Calculated properties

We ran WC on BaCaF₄ (P4/mmm) (remark: doubtful) and found that its hole eff. mass (directional harmonic avg.) is 2.490 m0.

When ScInSe3 (Cm) is calculated with PBEsol, the hole eff. mass (directional harmonic avg.) is 0.343 m0.